Simulation summary

abstraction reaction CrO₂Cl₂ + SiH₃ → CrO₂Cl + SiH₃Cl in the gas phase by PW6B95-D3(BJ)//ωB97X-D3(BJ) (remark: the same calculation in ωB97M-V missed its lab check on transition metals' reaction enthalpies) => molar reaction enthalpy ΔrH at T = 298 K -181.1 kJ mol⁻¹
the gas-phase ligand exchange In(C2H5)2Cl + Zn(C2H5)2 → In(C2H5)3 + Zn(C2H5)Cl by ωB97M-V//ωB97X-D3(BJ) (remark: not checked against measurements) => molar reaction enthalpy ΔrH at T = 298 K 4.1 kJ mol⁻¹, reaction free energy ΔG at 100 °C and 1 bar 10.4 kJ mol⁻¹, reaction free energy ΔG at 200 °C and 1 bar 12.2 kJ mol⁻¹, reaction free energy ΔG at 300 °C and 1 bar 14.1 kJ mol⁻¹, reaction free energy ΔG at 400 °C and 1 bar 16.1 kJ mol⁻¹